[HSE06] Hf2TiSi2 (space group P4/mbm): density of states within about 0.4 eV of the Fermi level = 0.558 states/eV per atom
[PBEsol] tetragonal Hf₂Zn₂Ga (space group P4/mbm), tin incorporated on the gallium sublattice (SnGa), 1 out of 6: density of states within about 0.4 eV of the Fermi level = 0.486 states/eV per atom